Simulation summary

Compound; Symmetry; System; Method; Largest paramagnetic-state d-shell local moment at long times [μ_B]; Maximum equal-time d-shell moment [μ_B]; m*/m_band
LuTiAl6; P4/mmm; -; PBEsol+DMFT; 0.159; 1.653; 1.079
TiSnS2Se2; Pm; 6 GPa; PBEsol+DMFT; 0.026; 1.452; 1.031
vanadium telluride VTe2; P6_3mc; -; PBEsol+DMFT; 1.178; 2.190; 2.170
intermetallic Ti5Ru; Cmmm; -; PBEsol+DMFT; 0.209; 1.682; 1.214